BaPd$_{4}$BiP$_{2}$ (barium palladium bismuth phosphide) [P4/mmm] | hybrid DFT (HSE06) | average DOS within approximately ±0.4 eV of the Fermi level: 0.473 states/eV per atom
La$_{5}$In$_{3}$ intermetallic [I4/mcm] | BLYP (remark: doubtful: it includes the strain energy of another functional's geometry) | formation energy per atom: -0.38 eV per atom
tetragonal CaMnNiP2 [I-4m2] | DFT (PBEsol) | average DOS within approximately ±0.4 eV of the Fermi level: 0.648 states/eV per atom
LaAg2Sn2 [I4/mmm], (100) surface, 9.0 Å film | TM (remark: doubtful: it includes the strain energy of another functional's geometry) | E$_{surf}$: 1.24 J m-2
PbSnS2 [P21/c] | evGW0@PBEsol | computed E$_{g}$ (direct): 1.306 eV
IrRhZnSi [F-43m], (110) surface, 6.3 Å film | DFT (r2SCAN) | E$_{surf}$: 1.44 J m-2
La$_{2}$Rh$_{2}$In$_{3}$ intermetallic [C2/m] | DFT (PBEsol) | average DOS within approximately ±0.2 eV of the Fermi level: 0.658 states/eV per atom | Hill shear modulus: 28.69 GPa | Young's modulus (Voigt–Reuss–Hill average): 77.69 GPa | ν$_{VRH}$: 0.354 | aggregate compressional wave velocity V$_{P}$: 3.825 km s⁻¹ | transverse sound velocity v$_{t}$ of the polycrystalline aggregate: 1.819 km s⁻¹
CoNiSn$_{4}$ intermetallic [R-3m], (11-20)-oriented surface, d$_{slab}$ = 4.3 Å | DFT (PBEsol) | E$_{surf}$: 0.96 J m-2
Al$_{2}$B$_{2}$PSbAs$_{2}$ [P1] | PET-MAD-S 1.6 (machine-learned potential) | formation energy per atom: 0.00 eV per atom
La$_{2}$Pd$_{4}$Pt$_{2}$Ga intermetallic [C2/m] | DFT (LDA) | computed band gap: 0.00 eV
Co3Cu [P4/mmm], (110) surface, 7.0 Å film | DFT (PBEsol) | mean nearest-neighbour distance: 2.386 Å | z$_{max}$ − z$_{min}$ of the slab's atomic positions: 5.264 Å | shortest interatomic distance d$_{min}$: 2.341 Å
V$_{5}$Co intermetallic [Cmmm], (010)-oriented surface, d$_{slab}$ = 6.1 Å | DFT (r2SCAN) | mean nearest-neighbour distance: 2.460 Å | z$_{max}$ − z$_{min}$ of the slab's atomic positions: 3.970 Å | shortest interatomic distance d$_{min}$: 2.448 Å
Ta$_{3}$W$_{2}$Ru intermetallic [P4/mmm], (101)-oriented surface, d$_{slab}$ = 12.1 Å | DFT (PBEsol) | average DOS within approximately ±0.2 eV of the Fermi level: 0.706 states/eV per atom
La$_{2}$ZnVO$_{6}$ (lanthanum zinc vanadium oxide) [R-3], neutral La vacancy, 30-atom supercell, elemental reference states | DFT (PBEsol) | formation enthalpy: 5.76 eV
Pb$_{2}$Zr$_{3}$O$_{8}$ (lead zirconium oxide) [C2/m] | MACE-MPA-0 (machine-learned potential) | formation energy per atom: -2.78 eV per atom
MgHfNiZn intermetallic [F-43m], (110)-oriented surface, d$_{slab}$ = 4.4 Å | DFT (LDA) (remark: doubtful: it includes the strain energy of another functional's geometry) | E$_{surf}$: 1.57 J m-2